Calculated properties

We ran DFT-HSE06 on RbMnHfF7 (Cmcm) and found that its computed bandgap is 6.37 eV.
When Sc2Ni4ZnGa3 (P-4m2) is calculated with DFT-r2SCAN, the real part of the dielectric function at 633 nm is -3.5 and the imaginary permittivity ε″ at 633 nm is 14.
When cubic EuNiH₃ (Pm-3m) is calculated with DFT-r2SCAN, the magnetic moment per atom is 1.39 μ_B/atom.
When Sr2YZn6 (P6/mmm) is calculated with DFT-r2SCAN, the EFG V_zz (Sr) is -1.43 ×10²¹ V/m², the electric field gradient asymmetry η at the strontium nucleus is 0.00, the size of the Sr NMR quadrupolar coupling C_Q is 10.6 MHz, the highest Sr NQR frequency is 1.76 MHz, the EFG V_zz (Y) is -3.19 ×10²¹ V/m² and the electric field gradient asymmetry η at the yttrium nucleus is 0.00.
When cubic YMgCo₄ (F-43m) is calculated with DFT-r2SCAN, the magnetic moment per atom is 0.93 μ_B/atom.
We ran r²SCAN+rVV10 on triclinic C₁₅H₁₃Cl₃N₄O₃S (P-1) and found that its shortest C–Cl bond length is 1.73 Å.
We ran DFT-r2SCAN on cubic perovskite LiEuH₃ and found that its real part of the dielectric function at 633 nm is 4.8 and its imaginary permittivity ε″ at 633 nm is 2.6.
When tetragonal FeTaMoO₆ (P4₂nm) is calculated with r²SCAN+U, the avg. Bader charge (Fe) is 1.54 e, the avg. Bader charge (Ta) is 3.04 e, the avg. Bader charge (Mo) is 2.70 e and the avg. Bader charge (O) is -1.21 e.
We ran DFT-r2SCAN on hexagonal SrIr₂Al₉ (P6/mmm) and found that its EFG V_zz (Sr) is -1.87 ×10²¹ V/m², its electric field gradient asymmetry η at the strontium nucleus is 0.00, its size of the Sr NMR quadrupolar coupling C_Q is 13.8 MHz and its highest Sr NQR frequency is 2.30 MHz.
We ran DFT-HSE06 on monoclinic KTl₃F₆ (P2₁/c) and found that its computed bandgap is 4.30 eV.
When triclinic C₁₁H₁₁ClN₂O₂S (P-1) is calculated with DFT-HSE06, the computed E_g (direct) is 3.95 eV and the computed band gap in the presence of spin-orbit coupling is 3.91 eV.
When Sc6Sn2N (Fm-3m) is calculated with DFT-r2SCAN, the logarithmic volume derivative of the magnetic moment is 0.31 and the bulk modulus (K) is 87.0 GPa.